Calculated properties

Cs₃NpSe₄ [Cmmm], 237Np Mössbauer spectroscopy; r2SCAN+rVV10; isomer shift (IS) at the Np site relative to NpAl₂ -10 mm/s
Tl₃Ce₃NpS₈ [R3̄m], 237Np Mössbauer spectroscopy; r2SCAN+rVV10; isomer shift (IS) at the Np site relative to NpAl₂ -1 mm/s